First-principles data

Q: What does HSE06 give for C3H4N8O4 (P-1, no. 2)?
A: The calculated smallest valence-to-conduction band separation at the same k-point is 4.35 eV and the calculated fundamental gap including spin–orbit effects is 4.29 eV.

Task: estimate the r2SCAN result for Co3Ga (Pmmn, no. 59).
Answer: mean atoms-in-molecules (AIM) charge on Co -0.06 e and mean atoms-in-molecules (AIM) charge on Ga 0.17 e